{"compound": "Si(110), with one H on each top Si atom, then modified (added HF: 0.8 per nm²)", "system": "recoil ejection of H from the surface, kick along the outward normal to the H atom, which has 1 H-Si bond to the surface and lies 1.14 Å below the highest atom, 1.25 nm² cell at 0 K", "method": "r²SCAN molecular dynamics", "remark": "not checked against measurements", "outward kinetic energy left to the H once it has escaped (estimated after a recoil of 4.007 eV) [eV]": 0.02, "outward kinetic energy left to the H once it has escaped (estimated after a recoil of 5.465 eV) [eV]": 1.65}